Computed values

* amorphous form of Ga2O3, O atom (bonded to 3 Ga; 3.75 Å from the defect) at interstitial H (charge -1; as H on metal; nearest metals Ga at 1.6 Å, Ga at 2.3 Å, Ga at 3.0 Å, Ga at 3.1 Å and Ga at 3.2 Å): HSE06 on r2SCAN geometries (remark: such values missed their lab check; a learned potential made the glass; usually not the lowest form at this charge) ¹⁷O NMR quadrupolar coupling parameter C_Q 5.33 MHz
* amorphous Ga-Zn oxide (Ga:Zn = 1:5), O atom (bonded to 1 Ga and 2 Zn at 1.81 to 1.99 Å), defect-free, quenched sample 7: LAK on r2SCAN geometries (remark: such values missed their lab check; a learned potential made the glass) ¹⁷O NMR quadrupolar coupling parameter C_Q 3.67 MHz
* amorphous Ga-Zn oxide (Ga:Zn = 2:1), O atom (bonded to 2 Ga and 1 Zn; 2.81 Å from the defect) at an O vacancy holding one H (charge +1; as H on metal; the missing O was bonded to 2 Ga and 1 Zn; nearest metals Ga at 1.9 Å, Zn at 2.0 Å, Ga at 2.5 Å, Ga at 2.5 Å and Zn at 3.5 Å): DFT (r2SCAN) (remark: such values missed their lab check; a learned potential made the glass; includes a lasting rearrangement of the glass) ¹⁷O NMR quadrupolar coupling parameter C_Q 5.04 MHz, EFG asymmetry parameter η 0.71
* amorphous phase of In-Ga-Zn-O with 2:1:1 cation stoichiometry, O atom (bonded to 3 In and 1 Zn; 3.07 Å from the defect) at an O vacancy holding two H (charge 0; as two H on metals; the missing O was bonded to 3 In; nearest metals In at 1.9 Å, In at 2.1 Å, In at 2.3 Å, In at 3.1 Å and Ga at 3.4 Å): LAK on r2SCAN geometries (remark: such values missed their lab check; a learned potential made the glass) ¹⁷O NMR quadrupolar coupling parameter C_Q -1.56 MHz
* amorphous phase of In-Ga-Zn-O with 3:1:2 cation stoichiometry, O atom (bonded to 3 In and 1 Zn; 3.09 Å from the defect) at interstitial H (charge +1; as a hydroxyl; nearest metals In at 2.4 Å, In at 2.4 Å, Ga at 2.4 Å, Zn at 2.6 Å and Zn at 3.2 Å): DFT (r2SCAN) (remark: such values missed their lab check; a learned potential made the glass) ¹⁷O NMR quadrupolar coupling parameter C_Q -1.11 MHz, EFG asymmetry parameter η 0.54
* amorphous In-Ga-Zn oxide (In:Ga:Zn = 10:1:1), O atom (bonded to 4 In at 2.08 to 2.28 Å), defect-free, quenched sample 7: r2SCAN with semicore states (remark: such values missed their lab check; a learned potential made the glass) ¹⁷O NMR quadrupolar coupling parameter C_Q -1.37 MHz
* amorphous phase of In-Ga-Zn-O with 5:1:3 cation stoichiometry, O atom (bonded to 4 In at 2.07 to 2.46 Å), defect-free quenched configuration #5: r2SCAN with semicore states (remark: such values missed their lab check; a learned potential made the glass) ¹⁷O NMR quadrupolar coupling parameter C_Q 1.97 MHz
* a-In-Ga-O (cation ratio In:Ga = 1:5), O atom (bonded to 3 Ga; 2.55 Å from the defect) at interstitial H (charge +1; as a hydroxyl; nearest metals Ga at 2.4 Å, Ga at 2.5 Å, Ga at 2.6 Å, Ga at 3.0 Å and Ga at 3.4 Å): DFT (r2SCAN) (remark: such values missed their lab check; a learned potential made the glass) ¹⁷O NMR quadrupolar coupling parameter C_Q 3.71 MHz, EFG asymmetry parameter η 0.75
* a-In-Ga-O (cation ratio In:Ga = 1:1), O atom (bonded to 2 In and 1 Ga at 1.91 to 2.19 Å), defect-free quenched configuration #6: r2SCAN with semicore states (remark: such values missed their lab check; a learned potential made the glass) ¹⁷O NMR quadrupolar coupling parameter C_Q 3.29 MHz
* a-In-Zn-O (cation ratio In:Zn = 2:1), O atom (bonded to 3 In and 1 Zn; 3.72 Å from the defect) at two interstitial H from a split H2 (charge 0; as one H on metal and a hydroxyl; the metals nearest to either H are Zn at 1.8 Å, In at 2.0 Å, Zn at 2.5 Å, In at 2.6 Å and In at 2.6 Å): HSE06 on r2SCAN geometries (remark: such values missed their lab check; a learned potential made the glass) ¹⁷O NMR quadrupolar coupling parameter C_Q 2.08 MHz
* a-In-Zn-O (cation ratio In:Zn = 5:1), O atom (bonded to 4 In; 2.83 Å from the defect) at interstitial H (charge -1; as H on metal; nearest metals In at 1.9 Å, In at 2.0 Å, In at 2.9 Å, In at 3.1 Å and In at 3.3 Å): LAK on r2SCAN geometries (remark: such values missed their lab check; a learned potential made the glass; usually not the lowest form at this charge; includes a lasting rearrangement of the glass) ¹⁷O NMR quadrupolar coupling parameter C_Q -1.92 MHz
* amorphous phase of In-Ga-Zn-O with 2:3:1 cation stoichiometry, O atom (bonded to 2 In and 1 Zn; 2.28 Å from the defect) at an O vacancy holding one H (charge -1; as H on metal; the missing O was bonded to 2 In and 1 Ga; nearest metals In at 1.6 Å, Ga at 2.4 Å, In at 2.4 Å, Ga at 2.8 Å and Zn at 3.1 Å): HSE06 on r2SCAN geometries (remark: such values missed their lab check; a learned potential made the glass; metals trap two of the electrons, and in HSE06 such forms are almost never as stable as charge +1) ¹⁷O NMR quadrupolar coupling parameter C_Q 3.40 MHz